Simulation summary

According to r2SCAN+rVV10, C14H17BrN2 (P21) has a field gradient Vzz (Br) of 5.76 ×10²¹ V/m², a field gradient's asymmetry (Br) of 0.19, a quadrupole coupling size (Br) of 43.0 MHz and a highest NQR line (Br) of 21.6 MHz.
At the DFT-r2SCAN level, rubidium magnesium aluminum sulfide (RbMgAlS3) (Cmcm) shows a field gradient Vzz (Rb) of 3.49 ×10²¹ V/m², a field gradient's asymmetry (Rb) of 0.62, a quadrupole coupling size (Rb) of 11.3 MHz, a highest NQR line (Rb) of 5.98 MHz, a field gradient Vzz (Mg) of 1.45 ×10²¹ V/m² and a field gradient's asymmetry (Mg) of 0.10.
At the DFT-r2SCAN level, ScHfCo2Al4 intermetallic (Amm2) shows a field gradient Vzz (Sc) of -3.95 ×10²¹ V/m², a field gradient's asymmetry (Sc) of 0.54, a quadrupole coupling size (Sc) of 21.0 MHz, a highest NQR line (Sc) of 4.37 MHz, a field gradient Vzz (Hf) of -25.6 ×10²¹ V/m² and a field gradient's asymmetry (Hf) of 0.59.
At the r2SCAN+U level, BaMn2O4 (P21/m) shows a field gradient Vzz (Ba) of -18.3 ×10²¹ V/m², a field gradient's asymmetry (Ba) of 0.33, a quadrupole coupling size (Ba) of 105 MHz and a highest NQR line (Ba) of 53.3 MHz.
According to r2SCAN+rVV10, CoSCl (C2/m) has a field gradient Vzz (Co) of 1.14 ×10²¹ V/m², a field gradient's asymmetry (Co) of 0.98, a quadrupole coupling size (Co) of 11.5 MHz, a highest NQR line (Co) of 2.21 MHz, a field gradient Vzz (S) of -5.47 ×10²¹ V/m² and a field gradient's asymmetry (S) of 0.60.
At the r2SCAN+U level, H4K2Mn3O12P4 (R-3m) shows a field gradient Vzz (K) of 1.20 ×10²¹ V/m², a field gradient's asymmetry (K) of 0.00, a quadrupole coupling size (K) of 1.74 MHz and a highest NQR line (K) of 0.872 MHz.
At the r2SCAN+rVV10 level, calcium tin phosphide (CaSn2P2) (P63/mmc) shows a field gradient Vzz (P) of -1.80 ×10²¹ V/m² and a field gradient's asymmetry (P) of 0.00.
According to DFT-r2SCAN, lanthanum lutetium nickel silicide (LaLuNi2Si4) (Amm2) has a field gradient Vzz (La) of 6.26 ×10²¹ V/m², a field gradient's asymmetry (La) of 0.47, a quadrupole coupling size (La) of 31.2 MHz, a highest NQR line (La) of 6.53 MHz, a field gradient Vzz (Lu) of 4.82 ×10²¹ V/m² and a field gradient's asymmetry (Lu) of 0.43.
At the DFT-r2SCAN level, vanadium ruthenium arsenide (VRuAs) (P-62m) shows a field gradient Vzz (V) of 5.66 ×10²¹ V/m², a field gradient's asymmetry (V) of 0.35, a quadrupole coupling size (V) of 7.12 MHz, a highest NQR line (V) of 1.51 MHz, a field gradient Vzz (Ru) of -2.03 ×10²¹ V/m² and a field gradient's asymmetry (Ru) of 0.71.
At the DFT-r2SCAN level, CaPd2Al2 (I4/mmm) shows a field gradient Vzz (Ca) of 2.19 ×10²¹ V/m², a field gradient's asymmetry (Ca) of 0.00, a quadrupole coupling size (Ca) of 2.16 MHz, a highest NQR line (Ca) of 0.463 MHz, a field gradient Vzz (Pd) of -3.54 ×10²¹ V/m² and a field gradient's asymmetry (Pd) of 0.00.
At the DFT-r2SCAN level, Ni14GaSn intermetallic (P4/mmm) shows a field gradient Vzz (Ga) of -0.61 ×10²¹ V/m², a field gradient's asymmetry (Ga) of 0.00, a quadrupole coupling size (Ga) of 2.50 MHz, a highest NQR line (Ga) of 1.25 MHz, a field gradient Vzz (Sn) of 2.09 ×10²¹ V/m² and a field gradient's asymmetry (Sn) of 0.00.
According to DFT-r2SCAN, ScCoIr intermetallic (Imma) has a field gradient Vzz (Sc) of -0.90 ×10²¹ V/m², a field gradient's asymmetry (Sc) of 0.81, a quadrupole coupling size (Sc) of 4.81 MHz, a highest NQR line (Sc) of 0.958 MHz, a field gradient Vzz (Co) of -4.43 ×10²¹ V/m² and a field gradient's asymmetry (Co) of 0.73.
At the r2SCAN+rVV10 level, C7H14F3O3STe2 (P-1) shows a field gradient Vzz (S) of 2.41 ×10²¹ V/m², a field gradient's asymmetry (S) of 0.02, a quadrupole coupling size (S) of 4.04 MHz and a highest NQR line (S) of 2.02 MHz.
At the r2SCAN+rVV10 level, schmitterite (UTeO5) (Pbcm) shows a field gradient Vzz (U) of 88.2 ×10²¹ V/m², a field gradient's asymmetry (U) of 0.22, a field gradient Vzz (Te) of -47.0 ×10²¹ V/m² and a field gradient's asymmetry (Te) of 0.21.
At the r2SCAN+rVV10 level, ZnC2O4N4H6 (Pc) shows a field gradient Vzz (Zn) of 7.85 ×10²¹ V/m², a field gradient's asymmetry (Zn) of 0.74, a quadrupole coupling size (Zn) of 23.2 MHz and a highest NQR line (Zn) of 6.40 MHz.
According to r2SCAN+U, GeMnO6Ti2 (R3) has a field gradient Vzz (Mn) of -0.31 ×10²¹ V/m², a field gradient's asymmetry (Mn) of 0.01, a quadrupole coupling size (Mn) of 2.51 MHz, a highest NQR line (Mn) of 0.753 MHz, a field gradient Vzz (Ge) of -3.10 ×10²¹ V/m² and a field gradient's asymmetry (Ge) of 0.00.
At the DFT-r2SCAN level, scandium niobium antimonide (ScNbSb) (I4/mmm) shows a field gradient Vzz (Sc) of -2.58 ×10²¹ V/m², a field gradient's asymmetry (Sc) of 0.00, a quadrupole coupling size (Sc) of 13.7 MHz, a highest NQR line (Sc) of 2.94 MHz, a field gradient Vzz (Nb) of -8.51 ×10²¹ V/m² and a field gradient's asymmetry (Nb) of 0.20.
At the DFT-r2SCAN level, Ca2PdPt3Ga4 intermetallic (P-4m2) shows a field gradient Vzz (Ca) of 1.47 ×10²¹ V/m², a field gradient's asymmetry (Ca) of 0.14, a quadrupole coupling size (Ca) of 1.45 MHz, a highest NQR line (Ca) of 0.311 MHz, a field gradient Vzz (Pd) of 6.31 ×10²¹ V/m² and a field gradient's asymmetry (Pd) of 0.00.
At the DFT-r2SCAN level, scandium zirconium manganese arsenide (Sc3Zr3MnAs2) (P-62m) shows a field gradient Vzz (As) of 0.07 ×10²¹ V/m², a field gradient's asymmetry (As) of 0.00, a quadrupole coupling size (As) of 0.522 MHz and a highest NQR line (As) of 0.261 MHz.
According to DFT-r2SCAN, RhSb (P63/mmc) has a field gradient Vzz (Rh) of -3.64 ×10²¹ V/m², a field gradient's asymmetry (Rh) of 0.00, a field gradient Vzz (Sb) of 9.68 ×10²¹ V/m², a field gradient's asymmetry (Sb) of 0.00, a quadrupole coupling size (Sb) of 127 MHz and a highest NQR line (Sb) of 38.1 MHz.
According to r2SCAN+rVV10, RbNa2VS4 (I-42m) has a field gradient Vzz (Rb) of -1.91 ×10²¹ V/m², a field gradient's asymmetry (Rb) of 0.00, a quadrupole coupling size (Rb) of 6.17 MHz, a highest NQR line (Rb) of 3.08 MHz, a field gradient Vzz (Na) of 1.47 ×10²¹ V/m² and a field gradient's asymmetry (Na) of 0.00.
At the r2SCAN+rVV10 level, Ra4Pd intermetallic (P2/m) shows a field gradient Vzz (Pd) of -1.89 ×10²¹ V/m², a field gradient's asymmetry (Pd) of 0.39, a quadrupole coupling size (Pd) of 30.1 MHz and a highest NQR line (Pd) of 8.78 MHz.
At the r2SCAN+U level, AgNi2GaF8 (Cmmm) shows a field gradient Vzz (Ga) of 4.96 ×10²¹ V/m², a field gradient's asymmetry (Ga) of 0.60, a quadrupole coupling size (Ga) of 20.5 MHz and a highest NQR line (Ga) of 10.9 MHz.
At the DFT-r2SCAN level, Zr2Ti3Ni2 (C2/m) shows a field gradient Vzz (Zr) of -7.02 ×10²¹ V/m², a field gradient's asymmetry (Zr) of 0.46, a quadrupole coupling size (Zr) of 29.9 MHz, a highest NQR line (Zr) of 8.62 MHz, a field gradient Vzz (Ni) of 5.01 ×10²¹ V/m² and a field gradient's asymmetry (Ni) of 0.06.
According to r2SCAN+rVV10, C12H10CuN6S2 (C2/c) has a field gradient Vzz (Cu) of -7.15 ×10²¹ V/m², a field gradient's asymmetry (Cu) of 0.13, a quadrupole coupling size (Cu) of 38.0 MHz, a highest NQR line (Cu) of 19.1 MHz, a field gradient Vzz (S) of 20.8 ×10²¹ V/m² and a field gradient's asymmetry (S) of 0.05.
According to DFT-r2SCAN, NiPd3Ga4 intermetallic (R3) has a field gradient Vzz (Ni) of 0.45 ×10²¹ V/m², a field gradient's asymmetry (Ni) of 0.00, a quadrupole coupling size (Ni) of 1.75 MHz, a highest NQR line (Ni) of 0.877 MHz, a field gradient Vzz (Pd) of 0.95 ×10²¹ V/m² and a field gradient's asymmetry (Pd) of 0.71.
At the DFT-r2SCAN level, AgAu2Zn8 intermetallic (Immm) shows a field gradient Vzz (Ag) of 3.31 ×10²¹ V/m² and a field gradient's asymmetry (Ag) of 0.39.
At the DFT-r2SCAN level, AcFeCoB2 (I-4m2) shows a field gradient Vzz (Ac) of -65.1 ×10²¹ V/m², a field gradient's asymmetry (Ac) of 0.00, a field gradient Vzz (Fe) of 5.48 ×10²¹ V/m², a field gradient's asymmetry (Fe) of 0.00, a field gradient Vzz (Co) of 3.44 ×10²¹ V/m² and a field gradient's asymmetry (Co) of 0.00.
According to r2SCAN+rVV10, lithium barium antimonide (Li4Ba3Sb4) (Immm) has a field gradient Vzz (Li) of 0.04 ×10²¹ V/m².
At the DFT-r2SCAN level, YSc5 intermetallic (Cm) shows a field gradient Vzz (Y) of 1.63 ×10²¹ V/m² and a field gradient's asymmetry (Y) of 0.17.
According to DFT-r2SCAN, cadmium arsenide (CdAs) (Pbca) has a field gradient Vzz (Cd) of 11.2 ×10²¹ V/m², a field gradient's asymmetry (Cd) of 0.89, a field gradient Vzz (As) of 15.6 ×10²¹ V/m², a field gradient's asymmetry (As) of 0.16, a quadrupole coupling size (As) of 117 MHz and a highest NQR line (As) of 58.7 MHz.
At the r2SCAN+rVV10 level, IrLa6S2Se3 (C2/m) shows a field gradient Vzz (S) of 0.29 ×10²¹ V/m², a field gradient's asymmetry (S) of 0.23, a quadrupole coupling size (S) of 0.489 MHz and a highest NQR line (S) of 0.247 MHz.